DFT results

Crystal, Space group, observed, Theory, Bulk modulus B_0 [GPa]
IrCo2Ni, Pmm2, -, PET-OMat-S (machine-learned potential), 197
Ti2NbVO8, Pmmm, -, PET-OMat-S (machine-learned potential), 208
lithium bismuthate, R-3, -, SevenNet-l3i5 (machine-learned potential), 63
HfVN2, P-6m2, -, PET-OMat-S (machine-learned potential), 209
MgNb2O6, Cmmm, -, MACE-MPA-0 (machine-learned potential), 154
L12 TiRh3, -, -, MACE-MPA-0 (machine-learned potential), 223
Hf2GeO6, P-3m1, -, SevenNet-0 (machine-learned potential), 209
SnGeBi4Se8, C2/m, -, GFN1-xTB (tight binding), 54
CdO, F-43m, CdO (Fm-3m): bulk modulus 140 GPa, r2SCAN, 108
MnSnNSb, P3m1, -, MACE-MPA-0 (machine-learned potential), 47
ruthenium diselenide, Pnnm, -, PBE, 128
Al4P3As, R3m, -, GFN1-xTB (tight binding), 69